First-principles data

formula; method; ideal work of separation (W_sep) [J m-2]; shortest distance across the interface [angstrom]; dipole-induced potential shift at the interface [eV]
SnF4(001) (I4/mmm)/BaZrO3(100) (Pm-3m) junction; r²SCAN+rVV10; 0.640; 2.31; 1.71